## awaruite (Ni₃Fe), (1 1 1) slab, slab thickness = 8.1 Å
PW91 results
E_vac − E_F: 5.11 eV

## ZnAl (112̄0) in R3̄m, slab thickness = 5.7 Å
GGA-PBE results
E_vac − E_F: 4.29 eV

## Mn3Sn in P63/mmc, (0001) surface, 8.6 Å film
GGA-PBEsol results
E_vac − E_F: 4.50 eV

## full-Heusler NbFe₂Al (1 1 0), slab thickness = 4.2 Å
GGA-PBE results
remark: doubtful
E_vac − E_F: 4.43 eV

## TaW (0 1 0) in Cmmm, slab thickness = 13.8 Å
AM05 results
E_vac − E_F: 4.72 eV

## iron monoboride (FeB), (001)-oriented film, around 8 angstroms thick, outermost iron swapped out for nickel
GGA-PBEsol results
E_vac − E_F: 5.08 eV

## NiBi2 in C2/m, (001) surface, 16.4 Å film
GGA-PBE results
E_vac − E_F: 3.98 eV

## SnGe₃SSe₃ in R3m, atomically thin sheet, 1-layer
rev-vdW-DF2 results
remark: doubtful
E_vac − E_F: 5.34 eV

## TiRuO₄ (1 0 0) in Cmmm, slab thickness = 6.5 Å
GGA-PBE results
E_vac − E_F: 5.72 eV

## titanium(IV) selenide (TiSe₂), bismuth on the titanium site in a sheet, dopant: Bi, 8.33%
GGA-PBEsol results
E_vac − E_F: 5.43 eV

## PdNiSi₂ (0 1 0) in Pmc2₁, slab thickness = 17.5 Å
GGA-PBEsol results
E_vac − E_F: 4.37 eV

## ScCoSi in Pnma, (010) surface, 5.9 Å film
GGA-PBE results
E_vac − E_F: 3.69 eV

## TiTaGe2Si2 in F222, (110) surface, 6.3 Å film
GGA-PBEsol results
E_vac − E_F: 4.66 eV

## VWMoSi₆ (1 0 0) in Fmm2, slab thickness = 4.5 Å
GGA-PBE results
E_vac − E_F: 4.59 eV

## Mn₂IrPt (0 0 1) in C2/m, slab thickness = 4.3 Å
GGA-PBEsol results
remark: not the ground state
E_vac − E_F: 4.79 eV

## hexagonal tungsten mononitride (112̄0) in P6̄m2, slab thickness = 5.7 Å
rev-vdW-DF2 results
E_vac − E_F: 4.72 eV
experimental value: WN (phase not stated): work function 5 eV

## VMoN₂ (101̄0) in P3̄m1, slab thickness = 4.8 Å
LDA results
E_vac − E_F: 4.76 eV

## YMn2GeC in Cmcm, (100) surface, 7.4 Å film
r²SCAN results
remark: doubtful
E_vac − E_F: 3.85 eV

## Ga₄AlBi₅ (1 0 0) in Imm2, slab thickness = 6.7 Å
GGA-PBEsol results
E_vac − E_F: 4.35 eV

## WMoN₂ (112̄0) in P6₃/mmc, slab thickness = 4.3 Å
GGA-PBE results
E_vac − E_F: 4.16 eV

## AuCuSn₂ (112̄0) in P3̄m1, slab thickness = 6.5 Å
GGA-PBE results
E_vac − E_F: 4.32 eV

## BeNi in Pm-3m, (110) surface, 9.1 Å film
LDA results
E_vac − E_F: 5.40 eV

## gold dioxide (AuO₂) in I4₁/amd, (0 0 1) slab, slab thickness = 9.5 Å
GGA-PBEsol results
E_vac − E_F: 6.49 eV

## rock-salt YS in Fm-3m, (001) surface, 13.8 Å film
r2SCAN+rVV10 results
E_vac − E_F: 2.38 eV